Calculated properties

Crystal; Symmetry; Method; Remark; Enthalpy of formation [eV atom⁻¹]
Sr2Ca3Ir2; #12; optB86b-vdW; doubtful: it includes the strain energy of another functional's geometry; -0.3
Nb4Zn; Fmmm; MACE-MPA-0 (machine-learned potential); -; 0.0
Ga6AlAsSb6; #44; optB86b-vdW; doubtful: it includes the strain energy of another functional's geometry; -0.2
Ru2Co4PtGeSi4; #107; DFT-r2SCAN; doubtful: it includes the strain energy of another functional's geometry; -0.3
Rh2Ni3; Immm; DFT-r2SCAN; doubtful: it includes the strain energy of another functional's geometry; 0.0
Mo2P3; #12; DFT-HSE06; -; -0.6
Hg6SSeTe4; #156; DFT-r2SCAN; doubtful; -0.2
Sc2CrNi9; #123; vdW-DF2; doubtful: it includes the strain energy of another functional's geometry; -0.3
RuAl3; #194; DFT-HSE06; -; -0.7
BaRh3Zn2; #191; DFT-PBEsol; -; -0.3
ordered MnIn0.5Ga0.5; #123; TM; -; 0.0
Zn4SSeTe2; #12; AM05; -; -0.3